Q: What does hybrid DFT (HSE06) give for CuAgBi in P63mc, hexagonal?
A: The N(E) within ~0.2 eV of E_F is 0.379 states/eV per atom, the elastic stiffness coefficient c11 is 75.50 GPa, the elastic stiffness coefficient c12 is 48.14 GPa, the elastic stiffness coefficient c13 is 54.19 GPa, the elastic stiffness coefficient c33 is 59.17 GPa and the elastic stiffness coefficient c44 is -1.78 GPa.

Q: What does DD-RSH-CAM give for Rb2LaBiSe4 in P2/m, monoclinic?
A: The calculated E_g is 2.67 eV.